Computed values

formula; space group; case; method; remark; result
Al4In2N3P3; P3m1; -; HSE06; -; "calculated maximum gap around the Fermi energy 0.213 eV; calculated energy gap between occupied and unoccupied states 0.213 eV"
YHfCoAs2 (yttrium hafnium cobalt arsenide); P63mc; neutral arsenic antisite on the cobalt site, 30-atom host supercell; PBEsol; doubtful: the moment doesn't fit the electron count, so bands are partly filled on this k-mesh; "total spin magnetic moment of the cell 0.778 μB; maximum atom-resolved spin moment 0.244 μB"
Zr2C; -; (001) film, about 9 Å thick, with Hf for the outermost Zr; PBEsol; -; WF 3.71 eV
Sr2AuZn4Ge3 (strontium gold zinc germanide); C222; lanthanum atom occupying a strontium lattice site, sublattice concentration 1/6; r2SCAN; -; mean density of states in a window of roughly ±0.4 eV centred on E_F 0.290 states/eV per atom